Calculated properties

| formula | symmetry | theory | result |
|---|---|---|---|
| ZrIrPd2 | P4/mmm, tetragonal | r²SCAN | shear elastic modulus 101 GPa; Young's modulus E 263 GPa; ν 0.30; ρ 13 g/cm³; inverse volume compressibility 216 GPa; universal elastic anisotropy (AU) 0.27 |
| La3Sc2Zn3 | Immm, orthorhombic | r²SCAN | average Bader charge of La 0.98 e; average Bader charge of Sc 0.67 e; average Bader charge of Zn -1.43 e |
| GdYO2(OH)2 | Pm, monoclinic | r²SCAN | average Bader charge of Gd 2.16 e; average Bader charge of Y 2.24 e; average Bader charge of O -1.38 e; average Bader charge of H 0.55 e |
| cubanite (CuFe2S3) | Pnma | r²SCAN | conduction-band density-of-states effective mass 6.2 m₀; effective density of states for electrons at T = 300 K 3.8e+20 per cm³; energy distance to the next-lowest conduction band with the same spin orientation 0.00 eV; mh* 1.6 m₀; mh* (DOS) 2.9 m₀; 300 K effective density of valence-band states NV 1.2e+20 per cm³ |
| HfCrGa5 | P4/mmm | r²SCAN | cell volume per atom 16.7 Å³ per atom |
| BaCuSe2 | P4/nmm, tetragonal | r2SCAN+rVV10 | stiffness coefficient c11 78.8 GPa; stiffness coefficient c12 57.2 GPa; stiffness coefficient c13 28.4 GPa; stiffness coefficient c33 91.9 GPa; stiffness coefficient c44 17.7 GPa; stiffness coefficient c66 31.6 GPa |
| Sr4CuTi3O12 | Im-3m, cubic | r²SCAN | magnetisation μ0M 0.071 T; spin polarisation P(EF) 0.0 % |
| RhAsSe | P213 | HSE | calculated smallest direct gap 1.95 eV; calculated band gap including spin-orbit coupling 1.49 eV |
| LiGdS2 | R-3m | r²SCAN | cell volume per atom 20.9 Å³ per atom |
| C12H14CdCl4N2 | P21/c, monoclinic | r2SCAN+rVV10 | formation energy relative to the convex hull 135 meV atom⁻¹; cohesive energy per atom 4.60 eV/atom; ρ 1.93 g/cm³ |
| Cs3KCr2Br9 | P-3m1 | r2SCAN+U+rVV10 | closest Cr–Br contact distance 2.52 Å; closest K–Br contact distance 3.03 Å; closest Cs–Br contact distance 3.77 Å |
| SrMnAgP | P4/nmm | r²SCAN | small-sphere absorption in water over the 400–700 nm range 22 μm²/μm³; small-sphere absorption in water over the 700–1350 nm range 11 μm²/μm³ |